Computed values

(11-20) TlYS$_2$ surface (R-3m), 7.9 Å slab by LDA → ionization potential 5.05 eV
ordered Fe$_2$Co$_3$Al$_{0.5}$Ga$_{0.5}$ (I4/mmm) by GGA-PBE → mass per unit volume 8.015 g/cm^3, mean distance to the closest neighbouring atom 2.455 Å, unit cell dimension a 4.043 Å, length of lattice vector c 17.07 Å, mean separation ⟨d⟩ between aluminum and its 8 closest neighbors 2.510 Å, mean separation ⟨d⟩ between gallium and its 8 closest neighbors 2.510 Å
ordered In$_{0.5}$Ga$_{0.5}$S$_{0.5}$Se$_{0.5}$ (R3m), sheet, N = 3 layers by PBE+D3(BJ) → mean distance to the closest neighbouring atom 2.508 Å, height difference Δz between the highest and lowest atoms 21.03 Å, mean interlayer spacing ⟨d⟩ 8.007 Å
ordered InSe$_{0.5}$S$_{0.5}$ (P3m1), sheet, layer number N = 1 by GLLB-SC → average electron effective mass 0.25 m0